Calculated properties

Sc₂N (I4₁/amd, tetragonal); r²SCAN; phonon-limited resistivity at 300 K 96.9 μΩ cm
V₄AgCuC₂ (P6̄m2, hexagonal); PBEsol; phonon-limited resistivity at 300 K 29.6 μΩ cm
YRh₂PtB (P4/mmm, tetragonal); r²SCAN (remark: doubtful); phonon-limited resistivity at 300 K 14.5 μΩ cm
Pt₂Ga₂Al (P3̄m1, trigonal), with the lattice vectors of Ni₂Ga₂Al; r²SCAN; phonon-limited resistivity at 300 K 4.8 μΩ cm
HfTiAgCu (P4mm, tetragonal); PBEsol; phonon-limited resistivity at 300 K 16.4 μΩ cm
Ba2AlAu (Amm2); PBEsol; phonon-limited resistivity at 300 K 118.6 μΩ cm
La₂AuGe (Amm2, orthorhombic); PBEsol; phonon-limited resistivity at 300 K 120.9 μΩ cm
VNbP2 (Pmc21), on the lattice of VWP2; r²SCAN; phonon-limited resistivity at 300 K 55.9 μΩ cm
BaLaPd₂P₂ (P3̄m1, trigonal); r²SCAN; phonon-limited resistivity at 300 K 24.3 μΩ cm
HfNiPtPd (Pmmm); PBEsol; phonon-limited resistivity at 300 K 11.3 μΩ cm
Ga2NP (P3m1), +1.2% biaxial strain in the (10-10) plane; PBEsol (remark: doubtful); phonon-limited resistivity at 300 K 41.9 μΩ cm
HfTiGa2 (P4/mmm); r²SCAN; phonon-limited resistivity at 300 K 16.5 μΩ cm
CaScRh₂ (P4/mmm, tetragonal), with the lattice vectors of CaYRh₂; r²SCAN; phonon-limited resistivity at 300 K 4.7 μΩ cm
ordered Sr₀.₅Ca₀.₅ (R3̄m, rhombohedral); r²SCAN; phonon-limited resistivity at 300 K 14.6 μΩ cm
NbWCN (Pm, monoclinic); r²SCAN (remark: doubtful); phonon-limited resistivity at 300 K 32.7 μΩ cm
ZrRu2In (Fm-3m); r²SCAN; phonon-limited resistivity at 300 K 27.8 μΩ cm